Computed values

r²SCAN+rVV10 run on α-cristobalite SiO2(101) slab bearing 4.9 single silanols (≡Si-OH) per square nanometer of surface, band of the bend of OH bonded to Hf and Si (one mode per cell) at the reacting site after the step In-O-H* + HfCl4 → In-O-HfCl3* + HCl (earlier: InMe3 binds at O-H and loses Me as CH4, then H2O replaces the grafted group's Me with OH, releasing CH4 (twice)), lateral cell size 1.6 nm² (remark: not checked against measurements; the product may have lower forms) finished: infrared intensity (per cell, field normal to the surface) = 160 km/mol